Calculated properties

Q: What does r²SCAN give for iridium yttrium bismuth oxide (Ir4YBiO12) [C2/m, no. 12]?
A: The ΔHf is -1.3 eV/atom.